{"formula": "AgCu2I4", "sg": "#111", "xc": "HSE", "K_0 [GPa]": 20}
{"formula": "LaZnSi", "sg": "#47", "xc": "GGA-PBEsol", "K_0 [GPa]": 82}
{"formula": "CsBeP", "sg": "#129", "xc": "GGA-PBEsol", "K_0 [GPa]": 11}
{"formula": "BaPt2Zn3", "sg": "P6/mmm", "xc": "GGA-PBEsol", "K_0 [GPa]": 98}
{"formula": "CoRh2Pt", "sg": "I-4m2", "xc": "SevenNet-0 (machine-learned potential)", "K_0 [GPa]": 249}
{"formula": "Mg2Cd5Te7", "sg": "#160", "xc": "GGA-PBEsol", "K_0 [GPa]": 40}
{"formula": "TaWMoP3", "sg": "Cm", "xc": "PET-MAD-S 1.6 (machine-learned potential)", "K_0 [GPa]": 202}
{"formula": "WMoCuPt", "sg": "#47", "xc": "PET-OMAD-S (machine-learned potential)", "K_0 [GPa]": 256}
{"formula": "YTeCl", "sg": "#129", "xc": "GGA-PBEsol", "K_0 [GPa]": 70}
{"formula": "Ti8Si5C", "sg": "I-4", "xc": "GGA-PBEsol", "K_0 [GPa]": 146}
{"formula": "NbVRuC", "sg": "#164", "xc": "MACE-MPA-0 (machine-learned potential)", "K_0 [GPa]": 223}
{"formula": "Sc3NbN4", "sg": "#65", "xc": "GGA-PBEsol", "K_0 [GPa]": 245}
{"formula": "Mo3N2", "sg": "#166", "xc": "SevenNet-0 (machine-learned potential)", "K_0 [GPa]": 340}
{"formula": "TaNbWSi6", "sg": "P2", "xc": "GGA-PBEsol", "K_0 [GPa]": 205}
{"formula": "HfPbGe2O8", "sg": "#10", "xc": "PET-OMat-S (machine-learned potential)", "K_0 [GPa]": 175}
{"formula": "ZrRuIrAl", "sg": "#216", "xc": "PET-OMat-S (machine-learned potential)", "K_0 [GPa]": 202}
{"formula": "LiAgAl2Te4", "sg": "#82", "xc": "PET-OMAD-S (machine-learned potential)", "K_0 [GPa]": 37}
{"formula": "NaAlSe2", "sg": "#164", "xc": "GGA-PBEsol", "K_0 [GPa]": 51}
{"formula": "InBNP", "sg": "#156", "xc": "PET-OMAD-S (machine-learned potential)", "K_0 [GPa]": 131}
{"formula": "YCd2AsO6", "sg": "R3", "xc": "HISS", "K_0 [GPa]": 178}
{"formula": "Cs2Ge2O3", "sg": "#166", "xc": "DFT-LDA", "K_0 [GPa]": 34}
{"formula": "AgIn2Sn", "sg": "#99", "xc": "PET-OMat-S (machine-learned potential)", "K_0 [GPa]": 43}
{"formula": "WMoS2Se2", "sg": "#187", "xc": "HSE06+D3(BJ)", "K_0 [GPa]": 74}
{"formula": "Ca4NAsTe", "sg": "#63", "xc": "GGA-PBEsol", "K_0 [GPa]": 54}
{"formula": "Cu2ZnCl4", "sg": "#111", "xc": "GFN1-xTB (tight binding)", "K_0 [GPa]": 25}
{"formula": "Ta2W5", "sg": "#166", "xc": "PET-OMAD-S (machine-learned potential)", "K_0 [GPa]": 260}
{"formula": "CaCuNiP2", "sg": "#119", "xc": "GGA-PBEsol", "K_0 [GPa]": 121}
{"formula": "Na3LuO3", "sg": "Pm-3m", "xc": "GGA-PBEsol", "K_0 [GPa]": 93}
{"formula": "Hf4AlN2Te", "sg": "P-6m2", "xc": "MACE-MPA-0 (machine-learned potential)", "K_0 [GPa]": 150}
{"formula": "Mo2PtAg", "sg": "#25", "xc": "EAM (force field)", "K_0 [GPa]": 139}
{"formula": "ScCu2Ga", "sg": "#123", "xc": "PET-OMAD-S (machine-learned potential)", "K_0 [GPa]": 95}
{"formula": "BaLaIn4", "sg": "#191", "xc": "GGA-PBEsol", "K_0 [GPa]": 38}